Calculated properties

r2SCAN gives InRh2SbTa2 [I-42d, no. 122] a n(In 5p) per atom summed over filled states of 2.5, an indium 5p band centre (filled states only, valence band top at zero) of -2.29 eV, a n(Sb 5s) per atom summed over filled states of 1.5, an antimony 5s band centre (filled states only, valence band top at zero) of -10.37 eV, a n(Sb 5p) per atom summed over filled states of 3.5 and an antimony 5p band centre (filled states only, valence band top at zero) of -3.84 eV.